Q: What does HSE06 give for the (100) surface of YTe2 (P4/nmm) (11.0 Å film)?
A: The WF is 5.63 eV.

Q: What does BEEF-vdW give for Cu substituting for Nb in rock-salt NbC (Fm-3m) (1 in 16)?
A: The density of electronic states g(E) within roughly 0.4 eV on either side of the Fermi level is 0.415 states/eV per atom.

Q: What does r2SCAN give for the Sr2As (1 0 0) surface (I4/mmm) (slab thickness = 9.5 Å)?
A: The surface energy γ is 0.41 J/m2.

Q: What does r2SCAN give for LiSnS2 (R-3m)?
A: The calculated bandgap is 0.00 eV.

Task: estimate the HISS result for the Sn_Ti defect in a sheet of HfZrTi2S8 (sublattice concentration 1/6).
Answer: ionization energy 7.26 eV

Q: What does r2SCAN give for Ti5Mn3In (Imm2) (remark: doubtful: it includes the strain energy of another functional's geometry)?
A: The enthalpy of formation is -0.04 eV atom⁻¹.

Q: What does BEEF-vdW give for the Ti4RhPd (1 0 1) surface (P4/mmm) (slab thickness = 11.6 Å)?
A: The WF is 3.45 eV.

Task: estimate the HSE06 result for a neutral Cu-on-Zr antisite in ZrCuSn (P31m) (27-atom cell, from the pure elements) (remark: doubtful: it includes the strain energy of another functional's geometry).
Answer: defect formation enthalpy ΔHf 1.45 eV